r²SCAN run on Pt7ScY2P3 (#119) finished: ρ_calc = 12.60 g/cm3, signed distance to the hull of all other phases (positive above) = -41 meV/atom, cohesive energy = 6.01 eV per atom, electronic DOS g(EF) = 0.35 per eV per atom
r2SCAN+rVV10 run on BaSe2 (#205) finished: magnetic moment per atom = 0.0 Bohr magnetons per atom